Simulation summary

regular Si-Si bond site near the interface in model 2 of the SiO$_2$/Si(001) stack, 1.9 Å into the Si from interface 1, total charge 0, reaction: Si-Si + HF → Si-F + H-Si by r2SCAN (remark: one path at one site in one model; an end point may not be fully relaxed; the reactants have a lower arrangement; not checked against measurements) => energy barrier from the initial state to the transition state 1.50 eV, energy of reaction (final minus initial state) -0.87 eV
an O vacancy near the interface of nitrided SiO2 on the polar faces of 4H-SiC, 2.3 Å into the amorphous SiO2 from interface 1, the Si face, (0001), of 4H-SiC against nitrided SiO2, total charge +1, reaction: Si-H-Si → Si-Si + H on a nearby anion by HISS (remark: one path at one site in one model; a higher saddle may be missing; not checked against measurements) => energy barrier from the initial state to the transition state 3.06 eV